First-principles data

Within DFT-r2SCAN, the (001) facet of Ni4Pd3Co2 (space group C2/m) (thickness t = 22.0 Å) is found to have a net magnetic moment μ of 0.90 μ_B/atom. Within DFT-HSE06, the (110) surface of Pt3Ni5 (space group P4/mmm) (5.6 Å film) is found to have a net magnetic moment μ of 0.77 μ_B/atom. The (110) facet of PdMn2Hf3 (space group P4/mmm) (thickness t = 4.5 Å) was studied in DFT-PBEsol, where its net magnetic moment μ equals 0.49 μ_B/atom. Within DFT-PBEsol, the (110) facet of Fe5V4Nb (space group P4/mmm) (thickness t = 7.9 Å) is found to have a net magnetic moment μ of 0.00 μ_B/atom. Within MS-PBEl, the (110) facet of RuCrNbTa (space group P4mm) (thickness t = 4.4 Å) is found to have a net magnetic moment μ of 0.48 μ_B/atom. The (10-10) facet of Fe6Ge2P (space group P-62m) (thickness t = 21.8 Å) was studied in DFT-r2SCAN, where its net magnetic moment μ equals 1.47 μ_B/atom. GaPrMg (space group P-62m) was studied in DFT-PBEsol, where its net magnetic moment μ equals 0.74 μ_B/atom. Within DFT-r2SCAN, the (001) facet of MnScSi (space group P4/nmm) (thickness t = 13.3 Å) is found to have a net magnetic moment μ of 0.73 μ_B/atom. Within PBEsol+U, the (001) facet of VO (space group P4/nmm) (thickness t = 8.9 Å) is found to have a net magnetic moment μ of 1.00 μ_B/atom. The (100) facet of Zn2Co5Fe (space group I4/mmm) (thickness t = 3.9 Å) was studied in DFT-HSE06 (remark: doubtful: the cells may be in different spin or electronic states, so their differences needn't come from the stated change), where its net magnetic moment μ equals 1.53 μ_B/atom. Within DFT-PBEsol, Co6TiSi6 (space group P6/mmm) is found to have a net magnetic moment μ of 0.04 μ_B/atom. Within HSE12s, Pb2Li2GdCa (space group C2/m) is found to have a net magnetic moment μ of 1.19 μ_B/atom. A (11-20)-oriented slab of AlCu2Co (roughly 8 angstroms thick) was studied in DFT-r2SCAN, where its net magnetic moment μ equals 0.40 μ_B/atom. Cu2NiCo (space group R3m) was studied in DFT-r2SCAN, where its net magnetic moment μ equals 0.62 μ_B/atom. The (100) facet of NpAs2 (space group P4/nmm) (thickness t = 5.9 Å) was studied in DFT (LDA), where its net magnetic moment μ equals 0.75 μ_B/atom. A 2D sheet of V2ZrHf2Se10 (space group C2/m) (1 ML) was studied in r2SCAN+D3(BJ), where its net magnetic moment μ equals 0.16 μ_B/atom. The (100) surface of TiMnO4 (space group I-4m2) (3.7 Å film) was studied in DFT-r2SCAN, where its net magnetic moment μ equals 0.50 μ_B/atom. The (0001) facet of Au3V (space group P63/mmc) (thickness t = 6.9 Å) was studied in DFT-r2SCAN (remark: not the ground state), where its net magnetic moment μ equals 0.83 μ_B/atom. Within DFT (LDA), Co4YMg (space group F-43m) is found to have a net magnetic moment μ of 0.74 μ_B/atom. Within DFT-r2SCAN, the (100) facet of PdFeYSi2 (space group I-4m2) (thickness t = 5.9 Å) (remark: doubtful) is found to have a net magnetic moment μ of 0.46 μ_B/atom. Within DFT-HSE06, a (101) film of Pt4Au (about 10 Å thick ({531} on the underlying cubic axes), with Ni for the outermost Pt) is found to have a net magnetic moment μ of 0.41 μ_B/atom. Within DFT-HSE06, the (001) facet of Bi2NiO6 (space group P42/mnm) (thickness t = 9.8 Å) is found to have a net magnetic moment μ of 0.00 μ_B/atom. AgUCsSe3 (space group Cmcm) was studied in DFT-HSE06, where its net magnetic moment μ equals 0.33 μ_B/atom. The (100) facet of Ni2PtCo (space group I4/mmm) (thickness t = 9.0 Å) was studied in DFT-HSE06, where its net magnetic moment μ equals 1.11 μ_B/atom. The (100) facet of Bi2CuU (space group P4/nmm) (thickness t = 4.5 Å) was studied in DFT-r2SCAN (remark: not the ground state), where its net magnetic moment μ equals 0.75 μ_B/atom. The (001) facet of ZrCuF6 (space group C2/m) (thickness t = 12.4 Å) was studied in DFT-PBEsol, where its net magnetic moment μ equals 0.12 μ_B/atom. Within DFT-r2SCAN, FeCo3Ga2 (space group P4/mmm) is found to have a net magnetic moment μ of 0.87 μ_B/atom. elpasolite CuNaK2F6 was studied in DFT-HSE06 (remark: not the ground state), where its net magnetic moment μ equals 0.20 μ_B/atom. The (001) facet of Cu2MnRb2Te4 (space group C2/m) (thickness t = 9.6 Å) was studied in DFT-r2SCAN, where its net magnetic moment μ equals 0.42 μ_B/atom. The (10-10) facet of Fe2Mg (space group P63/mmc) (thickness t = 8.3 Å) was studied in DFT-r2SCAN, where its net magnetic moment μ equals 1.74 μ_B/atom. Within r2SCAN+rVV10, the (010) surface of Rh2Ni (space group Pmmn) (9.2 Å film) (remark: doubtful) is found to have a net magnetic moment μ of 0.64 μ_B/atom. Within DFT-HSE06, the (110) facet of PtCoFe2B2 (space group Fmm2) (thickness t = 7.4 Å) is found to have a net magnetic moment μ of 1.19 μ_B/atom.